r²SCAN predicts that B19 WIr in Pmma (+0.75% biaxial strain in the (100) plane) has a lowest zone-centre optic mode frequency (negative when imaginary) of 91.40 cm⁻¹.
PBEsol gives LaInS2 in R3m a lowest zone-centre optic mode frequency (negative when imaginary) of 44.07 cm⁻¹.
r²SCAN predicts that WScSr2S3O3 in Cm has a lowest zone-centre optic mode frequency (negative when imaginary) of 31.45 cm⁻¹.
PET-OMat-S (machine-learned potential) predicts that Ba2CoAuN in P4/mmm (at 4.5 GPa) has a lowest zone-centre optic mode frequency (negative when imaginary) of 38.32 cm⁻¹.
GAM predicts that NiCaBa in P21/m (+1% uniaxial strain along [100]) has a lowest zone-centre optic mode frequency (negative when imaginary) of 51.02 cm⁻¹.
PBEsol gives AlPt5 in P4/mmm a lowest zone-centre optic mode frequency (negative when imaginary) of 52.45 cm⁻¹, a phonon resistivity ρ_ph perpendicular to c at T = 300 K of 12.46 micro-ohm cm, a c-axis ρ_e-ph at 300 K of 25.26 micro-ohm cm, a λ_e-ph of 0.513 and an electronic MFP λ_e (T = 300 K) of 6.229 nm.
GFN1-xTB (tight binding) gives WZ InP (+3% shear strain between [11-20] and [0001]) a lowest zone-centre optic mode frequency (negative when imaginary) of 45.96 cm⁻¹.
MACE-MPA-0 (machine-learned potential) gives AgYTe2 in P2/m a lowest zone-centre optic mode frequency (negative when imaginary) of 35.24 cm⁻¹.
HISS predicts that AlPO4 in P21 (+2.4% biaxial strain in the (001) plane, other dimensions held) has a lowest zone-centre optic mode frequency (negative when imaginary) of 12.74 cm⁻¹.
r²SCAN predicts that Ir2ZrAs2 in I4/mmm has a lowest zone-centre optic mode frequency (negative when imaginary) of -32.92 cm⁻¹.
PBEsol gives Ta2BaO6 in P4/mmm a lowest zone-centre optic mode frequency (negative when imaginary) of 67.60 cm⁻¹.
PBEsol gives Sn2Cu2Ca in C2/m (-1% uniaxial strain along [001]) a lowest zone-centre optic mode frequency (negative when imaginary) of 96.38 cm⁻¹.
PBEsol predicts that W2VCN2 in C2 has a lowest zone-centre optic mode frequency (negative when imaginary) of 223.2 cm⁻¹.
r²SCAN gives RbKTl2BrCl3 in Pm a lowest zone-centre optic mode frequency (negative when imaginary) of 25.98 cm⁻¹, a direction-averaged optical dielectric constant of 3.031 and a mean long-wavelength refractive index of 1.741.
rVV10 predicts that Zr3S5Te in P3m1 (at 6 GPa) has a lowest zone-centre optic mode frequency (negative when imaginary) of 37.41 cm⁻¹.
HSE06 predicts that AlGaNSb in P-4m2 has a lowest zone-centre optic mode frequency (negative when imaginary) of -72.08 cm⁻¹.
r²SCAN gives Mn4Ni4BiSb3 in P-43m a lowest zone-centre optic mode frequency (negative when imaginary) of 93.17 cm⁻¹.
PBEsol gives BiVZr in I4/mmm a lowest zone-centre optic mode frequency (negative when imaginary) of 76.93 cm⁻¹.
PET-OMat-S (machine-learned potential) predicts that YZn2Sr in Fm-3m has a lowest zone-centre optic mode frequency (negative when imaginary) of 85.05 cm⁻¹.
r²SCAN predicts that ordered Ga0.25Al0.75N in Amm2 has a lowest zone-centre optic mode frequency (negative when imaginary) of 178.4 cm⁻¹, an average lattice thermal conductivity at 300 K of 131.5 W/m·K and a κ_l,avg (300 K, no isotope scattering) of 137.4 W/m·K.
MACE-MPA-0 (machine-learned potential) predicts that PtSr3O4 in I4/mmm (on the lattice of Ba3PtO4) has a lowest zone-centre optic mode frequency (negative when imaginary) of -108.5 cm⁻¹.
PET-MAD-S 1.6 (machine-learned potential) predicts that CdInF3 in Pm-3m has a lowest zone-centre optic mode frequency (negative when imaginary) of -84.17 cm⁻¹.
PBEsol predicts that Sr2InTaO6 in Fm-3m has a lowest zone-centre optic mode frequency (negative when imaginary) of -175.7 cm⁻¹.
PET-OMat-S (machine-learned potential) gives LaZr2Ni in P4/mmm a lowest zone-centre optic mode frequency (negative when imaginary) of 55.96 cm⁻¹.
r²SCAN predicts that Ni3In2Se2 in R-3m (at 8 GPa) has a lowest zone-centre optic mode frequency (negative when imaginary) of 88.70 cm⁻¹.
PBEsol gives InNaCs2Cl4 in P2/m a lowest zone-centre optic mode frequency (negative when imaginary) of 19.28 cm⁻¹, a direction-averaged optical dielectric constant of 3.107 and a mean long-wavelength refractive index of 1.763.
r²SCAN predicts that BePb3N2O in P4/mmm has a lowest zone-centre optic mode frequency (negative when imaginary) of -272.6 cm⁻¹.
PBEsol gives SrGeAs2O8 in C2/m (on the lattice of BaGeAs2O8) a lowest zone-centre optic mode frequency (negative when imaginary) of -34.02 cm⁻¹, a direction-averaged optical dielectric constant of 3.333 and a mean long-wavelength refractive index of 1.826.
r²SCAN gives WLuN3 in R3c a lowest zone-centre optic mode frequency (negative when imaginary) of 112.3 cm⁻¹, a direction-averaged optical dielectric constant of 10.68 and a mean long-wavelength refractive index of 3.268.
PBEsol gives PdYAs in P-6m2 a lowest zone-centre optic mode frequency (negative when imaginary) of 42.95 cm⁻¹, a phonon resistivity ρ_ph perpendicular to c at T = 300 K of 44.57 micro-ohm cm, a c-axis ρ_e-ph at 300 K of 30.63 micro-ohm cm, a λ_e-ph of 0.484 and an electronic MFP λ_e (T = 300 K) of 5.666 nm.
PET-OMAD-S (machine-learned potential) gives SnSi5 in I-4m2 a lowest zone-centre optic mode frequency (negative when imaginary) of 75.59 cm⁻¹, an average lattice thermal conductivity at 300 K of 29.26 W/m·K, a κ_ph(300 K) perpendicular to the c axis of 34.55 W/m·K, a c-axis component of the lattice thermal conductivity tensor at 300 K of 18.69 W/m·K and a κ_l,avg (300 K, no isotope scattering) of 31.24 W/m·K.
PBEsol gives BiK2LiCl6 in R3 (on the lattice of LiAg2BiCl6) a lowest zone-centre optic mode frequency (negative when imaginary) of 10.22 cm⁻¹, a direction-averaged optical dielectric constant of 3.563, a mean long-wavelength refractive index of 1.888 and an optical birefringence (extraordinary minus ordinary) of 0.018.